Formula & Space group & Functional & Remark & ΔE_mix vs. C2/m YSc₂In₃Te₆ and C2/m YSc₂In₃S₆ [meV atom⁻¹] \\
\hline
In₃Sc₂YTeS₅ & Cm & MACE-MPA-0 (machine-learned potential) & doubtful: the cell and its end members may not have kept one structure & 2.432 \\